Simulation summary

formula & space group & method & result \\
\hline
Fr$_4$PoS & #123 & r²SCAN shifted to the HSE06 gap+SOC & computed blueshift of the absorption onset from the bandgap 0.29 eV; optical absorption edge at 10 μm⁻¹ (direct transitions only) 2.69 eV; α at 589 nm (direct transitions only) 2.3 per μm; photovoltaic efficiency limit of a 0.5 μm film from direct optical transitions 24.0 % \\
kingstonite (Rh$_3$S$_4$) & - & r²SCAN & number of 4d electrons per rhodium atom in filled states 7.9; centroid of the occupied Rh 4d PDOS (E$_F$ = 0) -2.86 eV; number of 3p electrons per sulfur atom in filled states 4.3; centroid of the occupied S 3p PDOS (E$_F$ = 0) -4.65 eV \\
SnGa$_3$Ag & #11 & r²SCAN & number of 5s electrons per tin atom in filled states 1.4; centroid of the occupied Sn 5s PDOS (E$_F$ = 0) -6.92 eV; number of 5p electrons per tin atom in filled states 2.3; centroid of the occupied Sn 5p PDOS (E$_F$ = 0) -3.22 eV \\
Ti6Fe5Ge & Immm & r²SCAN & density of states at the Fermi energy 0.46 per eV per atom \\
PaCe$_3$K$_3$Se$_8$ & #166 & r²SCAN+rVV10 & ΔE$_{hull}$ 23 meV per atom; cohesive energy 4.89 eV per atom; density ρ 4.71 g cm⁻³; E$_{form}$ (SOC) -1.932 eV per atom \\
Na5H7S4O18 & P-1 & r²SCAN & electron effective mass for density of states calculations 0.53 m₀; N$_c$ at room temperature 9.8e+18 cm^-3; energy offset of the second conduction band from the first 1.60 eV; m$_h$ 12 m₀; hole DOS effective mass 15 m₀; valence band effective density of states N$_v$ at room temperature 1.5e+21 cm^-3 \\
PtNi$_5$ & #65 & r²SCAN & imaginary part of the interband dielectric function at 0.5 eV 52; imaginary part of the interband dielectric function at 0.75 eV 32; imaginary part of the interband dielectric function at 1 eV 33; imaginary part of the interband dielectric function at 1.25 eV 38; imaginary part of the interband dielectric function at 1.5 eV 33; imaginary part of the interband dielectric function at 2 eV 22 \\
Ga$_2$MgSiAs$_4$ & #121 & GW (G₀W₀@r²SCAN) & computed direct gap E$_g$^dir 1.72 eV; QP weight at the VBM 0.77; Z$_{CBM}$ 0.79; bandgap calculated with spin–orbit coupling (SOC) 1.66 eV; computed lowest direct bandgap including spin-orbit interaction 1.66 eV \\
Ba2Co9O14 & R-3 & r²SCAN+U & shortest Co–O bond length 1.91 Å; shortest Ba–O bond length 2.84 Å \\
Pa$_8$Ce & #139 & r²SCAN & density of states at the Fermi level with spin-orbit coupling 1.68 per eV per atom \\
CaLaGa2 & P4/mmm & r²SCAN & reflectance at 450 nm 61 %; reflectance at 550 nm 65 %; reflectance at 633 nm 64 %; reflectance at 650 nm 63 % \\
Ga$_2$InKI$_4$ & #10 & HSE06 & computed direct gap E$_g$^dir 1.90 eV; bandgap calculated with spin–orbit coupling (SOC) 1.82 eV; computed lowest direct bandgap including spin-orbit interaction 1.83 eV \\
ZnCuLaGe$_2$ & #119 & r²SCAN & number of 5d electrons per lanthanum atom in filled states 2.3; centroid of the occupied La 5d PDOS (E$_F$ = 0) -3.20 eV; number of 4f electrons per lanthanum atom in filled states 0.2; centroid of the occupied La 4f PDOS (E$_F$ = 0) -1.93 eV; number of 3d electrons per copper atom in filled states 9.7; centroid of the occupied Cu 3d PDOS (E$_F$ = 0) -3.68 eV \\
CdP2O6 & C2/c & r²SCAN & average volume of cadmium atoms by Bader partitioning 14.1 Å3; average volume of phosphorus atoms by Bader partitioning 2.9 Å3; average volume of oxygen atoms by Bader partitioning 16.6 Å3 \\
Cs$_2$H$_2$SiP$_4$O$_{14}$ & #2 & r²SCAN & r²SCAN energy gap without spin-orbit interaction 6.04 eV \\
TcCr$_2$AsO$_6$ & #1 & r²SCAN+U & electron effective mass for density of states calculations 2.0 m₀; N$_c$ at room temperature 7.3e+19 cm^-3; energy of the next same-spin conduction band above the lowest conduction band 0.43 eV; energy offset to the CBM of the other spin channel 1.14 eV; m$_h$ 5.6 m₀; hole DOS effective mass 6.0 m₀ \\